Simulation summary

At the HSE06 hybrid DFT level, Ag2RuF6 [C2/m] shows a theoretical bandgap energy of 2.40 eV. According to GGA-PBEsol, tetragonal TbScGe [I4/mmm] has an average volume per atom of 22.5 Å^3/atom. At the r2SCAN with the gap of HSE06, with independent particles level, monoclinic Ba2SrZn2P4 [C2/m] shows a film extinction coefficient at 193 nm of 2.05 and a n_film(193 nm) of 1.60. According to Eliashberg theory (on r2SCAN's linear response, with PBEsol's spin-orbit correction), ScHfN2 [R-3m] has a r2SCAN λ⟨ω²⟩ with spin-orbit correction where applied of 979 meV² and an α²F-weighted log-average phonon energy from r2SCAN, including any correction for SOC of 37.6 meV. At the r2SCAN meta-GGA level, orthorhombic Ba3Ag2Au3 [Cmcm] shows a λ⟨ω²⟩ of 17.08 meV² and an α²F-weighted log-average phonon energy from r2SCAN of 6.0 meV. At the r2SCAN meta-GGA level, orthorhombic Sr2Pd3As3 [Immm] shows a density of 7.06 g/cm^3, a decomposition energy (negative if stable) of -7 meV/atom, a cohesive energy of the solid of 4.01 eV atom⁻¹ and a DOS(EF) of 0.30 per eV per atom. At the r2SCAN+rVV10 level, orthorhombic distrontium cerate (Sr2CeO4) [Pbam] shows a density of 5.57 g/cm^3, a decomposition energy (negative if stable) of -32 meV/atom and a cohesive energy of the solid of 6.19 eV atom⁻¹. According to r2SCAN+U, orthorhombic YMoO3 [Pnma] (remark: without scattering by spins) has an a-axis lattice thermal conductivity κ_lat at room temperature (r2SCAN+U, phonon BTE) of 2.08 W/(m·K), a b-axis κL at room temperature from the phonon BTE with r2SCAN+U of 2.07 W/(m·K), a κL along c at room temperature (r2SCAN+U, phonon BTE) of 1.71 W/(m·K), a r2SCAN+U Boltzmann-transport lattice thermal conductivity κl along the highest-κ direction at room temperature of 2.08 W/(m·K) and an orientation-averaged κph at room temperature with all elements monoisotopic (Boltzmann transport, r2SCAN with a Hubbard U correction) of 1.96 W/(m·K). According to HSE06, with r2SCAN's spin-orbit correction, cubic magnesium telluride (MgTe) [F-43m] (wavelength: 266, thickness: 2000, diameter: 80, bias: 5, gap: HSE06, bands: semilocal) has a theoretical photodiode band gap of 3.07 eV. At the r2SCAN, with independent particles level, rhombohedral Cd17Tl2 [R-3m] shows a film extinction coefficient at 248 nm of 2.07 and a n_film(248 nm) of 0.29. At the r2SCAN meta-GGA level, hexagonal ScFeGe (10-10) [P-62m] shows a WF of 3.14 eV. At the r2SCAN meta-GGA level, the (100) surface of KAlTi3O8 [Cm] shows an E_surf of 0.63 J m⁻².